Simulation summary

- CuCl₂(s) (C2/m), etch reaction CuCl2(s) + 2 CH3COOH(g) → Cu(CH3COO)2(g) + 2 HCl(g): HSE06-D3(BJ)//r2SCAN+rVV10 (remark: only r2SCAN+rVV10 has a lab check's verdict) energy of the overall reaction per atom removed 2.22 eV
- LiF(100) surface, ligand transfer F* + HI → I* + HF, which hands I to a top Li atom (originally bonded to 5 F), 1.18 nm² cell: r2SCAN+rVV10 ΔZPE of adsorption before reaction 0.03 eV
- elementary step SiI₃OCH(CH₃)₂* → SiI₂OCH(CH₃)₂* + I* at the Si/Ti-terminated (0001) surface of Ti₅Si₃: harmonic transition-state theory on rev-vdW-DF2 (remark: this method missed its lab check on barriers; the program warned about an electronic state; it probably has a faster way to split) log10 of the reverse reaction rate per site in s⁻¹ at unit coverages and 300 °C -9.1, log10 of the reactive sticking coefficient at 300 °C 0.0
- single Pt adatom on one-layer MoTe₂: PBEsol (remark: the same calculation in r2SCAN+rVV10 missed its lab check on barriers) lowest hopping diffusion barrier 0.709 eV
- the reaction Al(CH3CH(CH2)CH3)3Cl* + Ni(tmeda)Cl* → Ni(CH3CH(CH2)CH3)(tmeda)Cl* + Al(CH3CH(CH2)CH3)2Cl* on Al-terminated NiAl(100), tmeda: tetramethylethylenediamine: optB88-vdW//rev-vdW-DF2 (remark: the same calculation in rev-vdW-DF2 missed its lab check; close to its periodic image, so may depend on the cell's size; only an estimate, as no saddle converged) Ea relative to separately adsorbed reactants 2.71 eV
- orthorhombic ZrO₂ (Pca2₁), polar orthorhombic structure, axes b < c < a, in tension along [010], other stresses relaxed: r2SCAN elastic strain energy per atom under a tensile strain of 1% 1.1 meV/atom, elastic strain energy per atom under a tensile strain of 2.5% 7.1 meV/atom, elastic strain energy per atom under a tensile strain of 5% 28.3 meV/atom, elastic strain energy per atom under a tensile strain of 7.5% 63.3 meV/atom, elastic strain energy per atom under a tensile strain of 10% 110.7 meV/atom, elastic strain energy per atom under a tensile strain of 12.5% 167.6 meV/atom
- bare (0001)-oriented rhenium surface, C atom (in C3H9Si; bonded to 3 H and Si; one of 2 alike) of the adsorbed product of the step SiMe3(NMe2) → SiMe3* + NMe2*, coverage 0.95 per nm²: RPBE ΔSCF on r2SCAN+rVV10 geometries (remark: its lab check passed, but had no case like this; the product may have lower forms) EB(C 1s) (EF = 0, calibrated to one experimental line) 283.76 eV
- amorphous In-Ga-O with In:Ga = 1:2, Ga atom (bonded to 4 O; 3.22 Å from the defect) at an O vacancy (charge +2; the missing O was bonded to 3 Ga; nearest metals Ga at 2.2 Å, Ga at 2.6 Å, Ga at 2.6 Å, Ga at 3.1 Å and Ga at 3.2 Å): r2SCAN (remark: such values missed their lab check; a learned potential made the glass; includes a lasting rearrangement of the glass) ⁷¹Ga quadrupole coupling C_Q (eQV_zz/h) 21.5 MHz, EFG asymmetry parameter η 0.59
- non-crystalline In–Ga–Zn oxide with [In]:[Ga]:[Zn] = 1:3:2, Ga atom (bonded to 4 O; 3.87 Å from the defect) at interstitial H (charge +1; as a hydroxyl; nearest metals Zn at 2.3 Å, Ga at 2.3 Å, Zn at 2.8 Å, Ga at 2.9 Å and Ga at 3.0 Å): r2SCAN (remark: such values missed their lab check; a learned potential made the glass; includes a lasting rearrangement of the glass) ⁷¹Ga quadrupole coupling C_Q (eQV_zz/h) -18.7 MHz, EFG asymmetry parameter η 0.33
- 180° DW parallel to (112̄0) in R3c LiTaO₃, the Y wall, at +3% biaxial strain across the polar axis: r2SCAN+rVV10 lav(Li), domain interior 2.210 Å, lav(Ta), domain interior 1.997 Å, avg. Li bond length, DW region 2.230 Å, avg. Ta bond length, DW region 1.992 Å, d_mean(Li) at the domain-wall-motion transition state 2.208 Å, d_mean(Ta) at the domain-wall-motion transition state 1.992 Å
- amorphous In-Zn-O with In:Zn = 1:2, O atom (bonded to 1 In and 3 Zn; to 1 In and 2 Zn without the defect; 3.73 Å from the defect) at an O vacancy with two H 4.3 Å away (charge 0; as two H on metals; the missing O was bonded to 4 In; the metals nearest to the vacant site are In at 2.2 Å, In at 2.7 Å, In at 2.7 Å, In at 2.9 Å and Zn at 3.0 Å): r2SCAN (remark: not checked against measurements; a learned potential made the glass; includes a lasting rearrangement of the glass; with the core hole its sign may differ) O 1s XPS binding energy shift (initial-state approximation) referenced to the mean of all O sites in the defect-free film 0.28 eV, initial-state chemical shift of the O 1s XPS binding energy from the same atom's defect-free value 0.23 eV
- gaseous WEtF5, name: ethylpentafluorotungsten: G0W0@ωB97X-D3(BJ)//ωB97X-D3(BJ) (remark: not checked against measurements) binding energy of occupied level 1, counted from the highest, with levels of like energy grouped 11.3 eV, binding energy of occupied level 2, counted from the highest, with levels of like energy grouped 13.4 eV, binding energy of occupied level 3, counted from the highest, with levels of like energy grouped 14.0 eV, binding energy of occupied level 4, counted from the highest, with levels of like energy grouped 14.6 eV, binding energy of occupied level 5, counted from the highest, with levels of like energy grouped 14.7 eV, binding energy of occupied level 6, counted from the highest, with levels of like energy grouped 15.0 eV